r²SCAN with HSE06 band edges gives a boron-on-arsenic antisite defect (BAs) in quartz-type BAsO<sub>4</sub> (P3<sub>1</sub>21, no. 152) (remark: further charges may be stable) a PL FWHM (300 K, electron capture, initial charge -1) of 0.90 eV.

DD-RSH-CAM gives substitutional iron on the boron site (FeB) in h-BN (P6<sub>3</sub>/mmc, no. 194) an emission FWHM at 300 K for hole capture in charge state -1 of 0.61 eV.

r²SCAN with HSE06 band edges gives substitutional niobium on the zirconium site (Nb<sub>Zr</sub>) in CaZrV<sub>2</sub>O<sub>8</sub> (I-4m2, no. 119) an emission FWHM at 300 K for hole capture in charge state 0 of 0.53 eV.

r²SCAN with HSE06 band edges gives a vacant sodium site (VNa) in NaZnPO<sub>4</sub> (P2<sub>1</sub>/c, no. 14) (remark: further charges may be stable) a PL FWHM (300 K, electron capture, initial charge 0) of 0.82 eV.